Simulation summary

formula; symmetry; functional; result
rhombohedral CdGaSbTe; R3m; r2SCAN+rVV10; "rms thermal displacement of Cd atoms parallel to c at 298 K 0.137 angstrom; rms vibrational amplitude of cadmium in a direction perpendicular to c at 298 K 0.158 angstrom; rms thermal displacement of Ga atoms parallel to c at 298 K 0.129 angstrom; rms vibrational amplitude of gallium in a direction perpendicular to c at 298 K 0.119 angstrom; rms thermal displacement of Sb atoms parallel to c at 298 K 0.120 angstrom; rms vibrational amplitude of antimony in a direction perpendicular to c at 298 K 0.113 angstrom"
B3AsO6; C2; r2SCAN; "root-mean-square displacement of oxygen atoms along a at 298 K 0.098 angstrom; rms displacement of O along the b axis at 298 K 0.126 angstrom; rms thermal displacement of O atoms parallel to c at 298 K 0.083 angstrom"
triclinic CuZnW2O8; P1; r2SCAN; "root-mean-square displacement of tungsten atoms along a at 298 K 0.066 angstrom; rms displacement of W along the b axis at 298 K 0.055 angstrom; rms thermal displacement of W atoms parallel to c at 298 K 0.063 angstrom; root-mean-square displacement of oxygen atoms along a at 298 K 0.080 angstrom; rms displacement of O along the b axis at 298 K 0.076 angstrom; rms thermal displacement of O atoms parallel to c at 298 K 0.084 angstrom"
trigonal AgAuF6; P312; r2SCAN; "rms thermal displacement of Ag atoms parallel to c at 298 K 0.096 angstrom; rms vibrational amplitude of silver in a direction perpendicular to c at 298 K 0.119 angstrom; rms thermal displacement of Au atoms parallel to c at 298 K 0.100 angstrom; rms vibrational amplitude of gold in a direction perpendicular to c at 298 K 0.113 angstrom; rms thermal displacement of F atoms parallel to c at 298 K 0.158 angstrom; rms vibrational amplitude of fluorine in a direction perpendicular to c at 298 K 0.164 angstrom"
monoclinic Li2ZnGeSe4; Pc; r2SCAN; "root-mean-square displacement of lithium atoms along a at 298 K 0.157 angstrom; rms displacement of Li along the b axis at 298 K 0.157 angstrom; rms thermal displacement of Li atoms parallel to c at 298 K 0.155 angstrom; root-mean-square displacement of zinc atoms along a at 298 K 0.125 angstrom; rms displacement of Zn along the b axis at 298 K 0.124 angstrom; rms thermal displacement of Zn atoms parallel to c at 298 K 0.128 angstrom"
monoclinic CaGe4O9; C2; r2SCAN; "root-mean-square displacement of calcium atoms along a at 298 K 0.092 angstrom; rms displacement of Ca along the b axis at 298 K 0.082 angstrom; rms thermal displacement of Ca atoms parallel to c at 298 K 0.115 angstrom; root-mean-square displacement of germanium atoms along a at 298 K 0.068 angstrom; rms displacement of Ge along the b axis at 298 K 0.069 angstrom; rms thermal displacement of Ge atoms parallel to c at 298 K 0.060 angstrom"
PrBS3; Pna21; r2SCAN; "root-mean-square displacement of praseodymium atoms along a at 298 K 0.097 angstrom; rms displacement of Pr along the b axis at 298 K 0.100 angstrom; rms thermal displacement of Pr atoms parallel to c at 298 K 0.085 angstrom; root-mean-square displacement of boron atoms along a at 298 K 0.105 angstrom; rms displacement of B along the b axis at 298 K 0.095 angstrom; rms thermal displacement of B atoms parallel to c at 298 K 0.095 angstrom"
MnAl2Se2S2; C2; r2SCAN; "root-mean-square displacement of selenium atoms along a at 298 K 0.107 angstrom; rms displacement of Se along the b axis at 298 K 0.108 angstrom; rms thermal displacement of Se atoms parallel to c at 298 K 0.101 angstrom; root-mean-square displacement of sulfur atoms along a at 298 K 0.097 angstrom; rms displacement of S along the b axis at 298 K 0.106 angstrom; rms thermal displacement of S atoms parallel to c at 298 K 0.106 angstrom"
trigonal PbAlIO6; P312; r2SCAN; "rms thermal displacement of Pb atoms parallel to c at 298 K 0.092 angstrom; rms vibrational amplitude of lead in a direction perpendicular to c at 298 K 0.098 angstrom; rms thermal displacement of Al atoms parallel to c at 298 K 0.085 angstrom; rms vibrational amplitude of aluminum in a direction perpendicular to c at 298 K 0.065 angstrom; rms thermal displacement of I atoms parallel to c at 298 K 0.071 angstrom; rms vibrational amplitude of iodine in a direction perpendicular to c at 298 K 0.056 angstrom"
orthorhombic HgCdS2; Pna21; r2SCAN+rVV10; "root-mean-square displacement of sulfur atoms along a at 298 K 0.136 angstrom; rms displacement of S along the b axis at 298 K 0.134 angstrom; rms thermal displacement of S atoms parallel to c at 298 K 0.137 angstrom"
rhombohedral AgBi2RuO6; R3; r2SCAN; "rms thermal displacement of O atoms parallel to c at 298 K 0.114 angstrom; rms vibrational amplitude of oxygen in a direction perpendicular to c at 298 K 0.109 angstrom"
Ag2Al2TeSe3; C2; r2SCAN+rVV10; "root-mean-square displacement of silver atoms along a at 298 K 0.183 angstrom; rms displacement of Ag along the b axis at 298 K 0.187 angstrom; rms thermal displacement of Ag atoms parallel to c at 298 K 0.173 angstrom; root-mean-square displacement of aluminum atoms along a at 298 K 0.112 angstrom; rms displacement of Al along the b axis at 298 K 0.114 angstrom; rms thermal displacement of Al atoms parallel to c at 298 K 0.115 angstrom"
monoclinic Cu2ZnSiSeS3; Cm; r2SCAN; "root-mean-square displacement of silicon atoms along a at 298 K 0.081 angstrom; rms displacement of Si along the b axis at 298 K 0.082 angstrom; rms thermal displacement of Si atoms parallel to c at 298 K 0.081 angstrom; root-mean-square displacement of selenium atoms along a at 298 K 0.084 angstrom; rms displacement of Se along the b axis at 298 K 0.095 angstrom; rms thermal displacement of Se atoms parallel to c at 298 K 0.091 angstrom"
Bi2O2S; Pnnm; r2SCAN; "root-mean-square displacement of bismuth atoms along a at 298 K 0.106 angstrom; rms displacement of Bi along the b axis at 298 K 0.096 angstrom; rms thermal displacement of Bi atoms parallel to c at 298 K 0.112 angstrom; root-mean-square displacement of oxygen atoms along a at 298 K 0.089 angstrom; rms displacement of O along the b axis at 298 K 0.095 angstrom; rms thermal displacement of O atoms parallel to c at 298 K 0.088 angstrom"
rhombohedral Ca2BiSbO6; R3; r2SCAN; "rms thermal displacement of O atoms parallel to c at 298 K 0.097 angstrom; rms vibrational amplitude of oxygen in a direction perpendicular to c at 298 K 0.089 angstrom"
triclinic SrAg(SO4)2; P-1; r2SCAN; "root-mean-square displacement of silver atoms along a at 298 K 0.087 angstrom; rms displacement of Ag along the b axis at 298 K 0.099 angstrom; rms thermal displacement of Ag atoms parallel to c at 298 K 0.101 angstrom; root-mean-square displacement of strontium atoms along a at 298 K 0.106 angstrom; rms displacement of Sr along the b axis at 298 K 0.116 angstrom; rms thermal displacement of Sr atoms parallel to c at 298 K 0.113 angstrom"
tetragonal dysprosium chromate(V) (DyCrO4); I4122; r2SCAN+U; "rms thermal displacement of Dy atoms parallel to c at 298 K 0.061 angstrom; rms vibrational amplitude of dysprosium in a direction perpendicular to c at 298 K 0.071 angstrom; rms thermal displacement of Cr atoms parallel to c at 298 K 0.057 angstrom; rms vibrational amplitude of chromium in a direction perpendicular to c at 298 K 0.070 angstrom; rms thermal displacement of O atoms parallel to c at 298 K 0.082 angstrom; rms vibrational amplitude of oxygen in a direction perpendicular to c at 298 K 0.100 angstrom"
monoclinic AgZn2GaSe4; Pm; r2SCAN; "root-mean-square displacement of silver atoms along a at 298 K 0.155 angstrom; rms displacement of Ag along the b axis at 298 K 0.226 angstrom; rms thermal displacement of Ag atoms parallel to c at 298 K 0.178 angstrom; root-mean-square displacement of zinc atoms along a at 298 K 0.125 angstrom; rms displacement of Zn along the b axis at 298 K 0.124 angstrom; rms thermal displacement of Zn atoms parallel to c at 298 K 0.137 angstrom"
PbNi(SeO3)2; Cmc21; r2SCAN+U; "root-mean-square displacement of lead atoms along a at 298 K 0.127 angstrom; rms displacement of Pb along the b axis at 298 K 0.101 angstrom; rms thermal displacement of Pb atoms parallel to c at 298 K 0.105 angstrom; root-mean-square displacement of nickel atoms along a at 298 K 0.077 angstrom; rms displacement of Ni along the b axis at 298 K 0.088 angstrom; rms thermal displacement of Ni atoms parallel to c at 298 K 0.091 angstrom"
Ag2In2Te3S; C2; r2SCAN+rVV10; "root-mean-square displacement of tellurium atoms along a at 298 K 0.144 angstrom; rms displacement of Te along the b axis at 298 K 0.137 angstrom; rms thermal displacement of Te atoms parallel to c at 298 K 0.132 angstrom; root-mean-square displacement of sulfur atoms along a at 298 K 0.124 angstrom; rms displacement of S along the b axis at 298 K 0.135 angstrom; rms thermal displacement of S atoms parallel to c at 298 K 0.136 angstrom"
Zn2VO4; C2/m; r2SCAN+U; "root-mean-square displacement of oxygen atoms along a at 298 K 0.093 angstrom; rms displacement of O along the b axis at 298 K 0.079 angstrom; rms thermal displacement of O atoms parallel to c at 298 K 0.082 angstrom"
rhombohedral SrBi2O3(TeO3); R3; r2SCAN; "rms thermal displacement of Sr atoms parallel to c at 298 K 0.125 angstrom; rms vibrational amplitude of strontium in a direction perpendicular to c at 298 K 0.103 angstrom; rms thermal displacement of Bi atoms parallel to c at 298 K 0.111 angstrom; rms vibrational amplitude of bismuth in a direction perpendicular to c at 298 K 0.095 angstrom; rms thermal displacement of Te atoms parallel to c at 298 K 0.113 angstrom; rms vibrational amplitude of tellurium in a direction perpendicular to c at 298 K 0.103 angstrom"
tetragonal RuAsO4; I41md; r2SCAN; "rms thermal displacement of Ru atoms parallel to c at 298 K 0.042 angstrom; rms vibrational amplitude of ruthenium in a direction perpendicular to c at 298 K 0.048 angstrom; rms thermal displacement of As atoms parallel to c at 298 K 0.046 angstrom; rms vibrational amplitude of arsenic in a direction perpendicular to c at 298 K 0.059 angstrom; rms thermal displacement of O atoms parallel to c at 298 K 0.059 angstrom; rms vibrational amplitude of oxygen in a direction perpendicular to c at 298 K 0.073 angstrom"
Ba2FeInO5; Cmc21; r2SCAN+U; "root-mean-square displacement of indium atoms along a at 298 K 0.070 angstrom; rms displacement of In along the b axis at 298 K 0.082 angstrom; rms thermal displacement of In atoms parallel to c at 298 K 0.083 angstrom; root-mean-square displacement of oxygen atoms along a at 298 K 0.089 angstrom; rms displacement of O along the b axis at 298 K 0.100 angstrom; rms thermal displacement of O atoms parallel to c at 298 K 0.097 angstrom"
rhombohedral CdSnAsP; R3m; r2SCAN+rVV10; "rms thermal displacement of P atoms parallel to c at 298 K 0.122 angstrom; rms vibrational amplitude of phosphorus in a direction perpendicular to c at 298 K 0.128 angstrom"
rhombohedral SrBi2SnS6; R3; r2SCAN+rVV10; "rms thermal displacement of Sr atoms parallel to c at 298 K 0.133 angstrom; rms vibrational amplitude of strontium in a direction perpendicular to c at 298 K 0.127 angstrom; rms thermal displacement of Bi atoms parallel to c at 298 K 0.121 angstrom; rms vibrational amplitude of bismuth in a direction perpendicular to c at 298 K 0.122 angstrom; rms thermal displacement of Sn atoms parallel to c at 298 K 0.110 angstrom; rms vibrational amplitude of tin in a direction perpendicular to c at 298 K 0.104 angstrom"
triclinic CaSc2MoO6; P1; r2SCAN+U; "root-mean-square displacement of molybdenum atoms along a at 298 K 0.059 angstrom; rms displacement of Mo along the b axis at 298 K 0.059 angstrom; rms thermal displacement of Mo atoms parallel to c at 298 K 0.061 angstrom; root-mean-square displacement of oxygen atoms along a at 298 K 0.076 angstrom; rms displacement of O along the b axis at 298 K 0.076 angstrom; rms thermal displacement of O atoms parallel to c at 298 K 0.078 angstrom"
monoclinic BaNiAtO6; C2; r2SCAN+U; "root-mean-square displacement of astatine atoms along a at 298 K 0.066 angstrom; rms displacement of At along the b axis at 298 K 0.066 angstrom; rms thermal displacement of At atoms parallel to c at 298 K 0.079 angstrom; root-mean-square displacement of oxygen atoms along a at 298 K 0.098 angstrom; rms displacement of O along the b axis at 298 K 0.099 angstrom; rms thermal displacement of O atoms parallel to c at 298 K 0.106 angstrom"
orthorhombic RbV(HPO3)2; Cmc21; r2SCAN+U; "root-mean-square displacement of hydrogen atoms along a at 298 K 0.173 angstrom; rms displacement of H along the b axis at 298 K 0.175 angstrom; rms thermal displacement of H atoms parallel to c at 298 K 0.124 angstrom; root-mean-square displacement of phosphorus atoms along a at 298 K 0.075 angstrom; rms displacement of P along the b axis at 298 K 0.076 angstrom; rms thermal displacement of P atoms parallel to c at 298 K 0.095 angstrom"
rhombohedral CaBi2HfO6; R3; r2SCAN; "rms thermal displacement of O atoms parallel to c at 298 K 0.098 angstrom; rms vibrational amplitude of oxygen in a direction perpendicular to c at 298 K 0.100 angstrom"
tetragonal Rb2HgSnTe4; I-42m; r2SCAN+rVV10; "rms thermal displacement of Te atoms parallel to c at 298 K 0.139 angstrom; rms vibrational amplitude of tellurium in a direction perpendicular to c at 298 K 0.132 angstrom"
Ag2MgSiSe3S; Cm; r2SCAN; "root-mean-square displacement of sulfur atoms along a at 298 K 0.109 angstrom; rms displacement of S along the b axis at 298 K 0.143 angstrom; rms thermal displacement of S atoms parallel to c at 298 K 0.112 angstrom"